Computed values

- bilayer of ZrSSe (S-Zr-Se from the bottom) on ZrSSe (Se-Zr-S from the bottom) in AcB BaC stacking, sites lettered from the bottom, anions in capitals: rev-vdW-DF2 (remark: not checked against measurements; sensitive to the choice of valence shells) energy relative to AcB CbA stacking 46.73 meV per unit cell, interlayer spacing between the facing atomic planes 3.446 Å
- a bilayer of BiTeCl (Te-Bi-Cl from the bottom) on BiTeCl (Cl-Bi-Te from the bottom) midway between AcB CbA and AcB AcB stacking, sites lettered from the bottom, anions in capitals: optB86b-vdW (remark: not checked against measurements; sensitive to the choice of valence shells) energy relative to AcB CbA stacking 15.55 meV per unit cell, interlayer spacing between the facing atomic planes 3.339 Å